single P-for-Si substitution 2.3 Å deep in the Mo/Si-terminated (110) slab of tetragonal MoSi2 by r2SCAN+rVV10 on rescaled rev-vdW-DF2 geometries (remark: the same calculation in rev-vdW-DF2 missed its lab check on pure metals) -> reaction energy of P-for-Si substitution by PH3 gas, with 3/2 H2(g) and solid Si as by-products -0.08 eV, solute segregation energy (zero at the corresponding site 4.5 Å deep, negative where this site is more stable) -0.11 eV
single antimony solute atom on a substitutional site 4.2 Å below the (0001) surface of ruthenium by r2SCAN+rVV10 on rescaled rev-vdW-DF2 geometries (remark: the same calculation in rev-vdW-DF2 missed its lab check on pure metals) -> reaction energy of Sb-for-Ru substitution by SbH3 gas, with 3/2 H2(g) and solid Ru as by-products -0.46 eV